formula	space group	case	theory	remark	result
gas-phase reaction TiFCl3 → TiCl3 + F	-	-	a collision-limit estimate on ωB97M-V//PBE0-D3(BJ)	not checked against measurements	log10 of an upper bound on the high-pressure rate constant in s⁻¹ at 200 °C -39.1; log10 of an upper bound on the high-pressure rate constant in s⁻¹ at 300 °C -29.3; log10 of an upper bound on the high-pressure rate constant in s⁻¹ at 400 °C -22.5
the reaction CH2OH* → HCHO* + H* on Si-terminated hexagonal MoSi2(10-11)	-	-	harmonic transition-state theory on RPBE//rev-vdW-DF2	the surface itself rearranges	log₁₀ of the forward rate constant k<sub>f</sub> (s⁻¹) at 200 °C 8.2; log₁₀ of the forward rate constant k<sub>f</sub> (s⁻¹) at 300 °C 9.0; log₁₀ of the forward rate constant k<sub>f</sub> (s⁻¹) at 400 °C 9.7
the gas-phase dissociative ionization e⁻ + IrO2Br → IrOBr⁺ + O + 2 e⁻	-	-	r²SCAN-D4//ωB97X-D3(BJ)	not checked against measurements	thermochemical threshold at 0 K 14.97 eV
fluorinated monoclinic HfO2(-111), with 18.3 F per nm²	-	reaction Hf* + F* + HNMe2(g) → Hf(NMe2)* + HF(g) at a top Hf atom (originally bonded to already come out onto the surface, 6.3 Å from its site, and has 6 F), in a rebuilt form of the surface, 1.31 nm² cell	RPBE//r²SCAN+rVV10	not checked against measurements; the surface has many rebuilt forms, and lower ones may exist; the surface is metastable, as it has a lower form	ΔE<sub>uptake</sub> of the ligand 1.23 eV
B<sub>6</sub>P	R-3m, no. 166	-	rev-vdW-DF2	not checked against measurements	harmonic Gibbs free energy of formation at 200 °C from α-boron and black phosphorus -0.285 eV atom⁻¹; harmonic Gibbs free energy of formation at 300 °C from α-boron and black phosphorus -0.283 eV atom⁻¹; harmonic Gibbs free energy of formation at 400 °C from α-boron and black phosphorus -0.281 eV atom⁻¹
pristine Ru(0001)	-	reaction [C4H9S]* + Ta(NMe2)5 → NMe2* + [C4H9S]Ta(NMe2)4 (Ta(NMe2)5 = pentakis(dimethylamido)tantalum) at a full inhibitor layer of butanethiol (bound by BuSH → C4H9S* + ½ H2; 5.7 per nm²), 1.57 nm² supercell, gas pressure 10 Pa	transition-state theory on rev-vdW-DF2//r²SCAN+rVV10	not checked against measurements; a surface atom is drawn up, over an unknown barrier; an inhibitor lifts off the surface, over an unknown barrier; from a constrained structure, not a true saddle; the final products' energy is unknown; with estimated vibrations	log10 of the net turnover frequency in s⁻¹ at 150 °C, neglecting competing reactions -100.7; log10 of the net turnover frequency in s⁻¹ at 250 °C, neglecting competing reactions -82.7; log10 of the net turnover frequency in s⁻¹ at 350 °C, neglecting competing reactions -70.4
N vacancy near the pseudomorphic Al<sub>0.5</sub>Ga<sub>0.5</sub>N/GaN(0001) interface	-	d = 1.0 Å into Al<sub>0.5</sub>Ga<sub>0.5</sub>N from interface 1, (0001) Ga-face of GaN abutting Al<sub>0.5</sub>Ga<sub>0.5</sub>N, NN: 1 Al + 3 Ga	HSE06	one site in one model; a metastable level; this method missed its lab check	trap energy E<sub>T</sub> − E<sub>v</sub> in GaN band-edge reference, vertical transition +2 → +1 1.41 eV; reorganization energy in the final charge state, q = +2 → +1 0.98 eV; ΔQ (+2/+1) 3.6 amu^½ Å
monoclinic P21/c Hf<sub>0.5</sub>Zr<sub>0.5</sub>O<sub>2</sub> co-doped with Lu (6.25%) and Ta (6.25%) on the cation sublattice	-	stress-free, Hf<sub>14</sub>Zr<sub>14</sub>Lu<sub>2</sub>Ta<sub>2</sub>O<sub>64</sub> SQS supercell, one configuration	r²SCAN	not checked against measurements	shortest pseudocubic lattice parameter 5.136 Å; intermediate pseudocubic lattice parameter 5.203 Å; longest edge of the pseudocubic cell 5.314 Å
quartz (SiO<sub>2</sub>)	P3<sub>2</sub>21, no. 154	complex of N incorporated on the O sublattice and P incorporated on the Si sublattice (N<sub>O</sub>–P<sub>Si</sub>), lowest-energy configuration for each charge state	HSE06	the supercell may bias an open shell's anisotropy; not checked against measurements	change in charged-state formation energy at E<sub>F</sub> = VBM, q = +1, hydrostatic ΔV/V = -1.5% -30 meV; change in charged-state formation energy at E<sub>F</sub> = VBM, q = +1, hydrostatic ΔV/V = +1.5% 35 meV; ΔE<sub>form</sub> (-2% biaxial strain, (001) plane, q = +1, E<sub>F</sub> at VBM) -83 meV; ΔE<sub>form</sub> (+2% biaxial strain, (001) plane, q = +1, E<sub>F</sub> at VBM) 109 meV; change in defect formation energy at -1% strain under uniaxial stress along [100] for charge state +1, most favorable orientation, Fermi level at the VBM -36 meV; change in defect formation energy at +1% strain under uniaxial stress along [100] for charge state +1, most favorable orientation, Fermi level at the VBM 18 meV
a-Si<sub>3</sub>N<sub>4</sub> with an areal density of 4.3 per nm² for NH<sub>2</sub> and 4.3 per nm² for NH	-	reaction N-H* + MoCl5 → N-MoCl4* + HCl at a full inhibitor layer of trichloro(propyl)silane (bound by Si(nPr)Cl3 + H* → SiC3H7Cl2* + HCl; 2.6 per nm²), simulation cell cross-section 1.16 nm²	r²SCAN+rVV10	not checked against measurements; its edge-sharing tetrahedra may be unusually reactive; one patch of a glass that a learned potential made; the slab has a lower form	energy change of reaction from isolated reactants to adsorbed products 1.07 eV; energy of the separated products relative to the separated reactants 0.64 eV
solid Al2(dmae)2Cl4	-	molecular crystal, space group P21/c, 2 formula units per primitive cell, hypothetical packing copied from the Ga analogue	rev-vdW-DF2	this method missed its lab check on differences between like compounds; melting and decomposition are ignored; this method overstates metal-organics' vapor pressures, on average over tenfold; this functional's sublimation energies depend on the pseudopotentials	decadic logarithm of the saturation pressure p<sub>sat</sub> in Pa at 25 °C -9.6; decadic logarithm of the saturation pressure p<sub>sat</sub> in Pa at 225 °C 0.6; decadic logarithm of the saturation pressure p<sub>sat</sub> in Pa at 275 °C 1.9; decadic logarithm of the saturation pressure p<sub>sat</sub> in Pa at 325 °C 3.1; sublimation temperature at 1 Torr vapor pressure 556 K
gaseous Cu(acac)(OH2)	-	name: (acetylacetonato)(aqua)copper	ωB97X-D3(BJ)	-	ZPVE 3.758 eV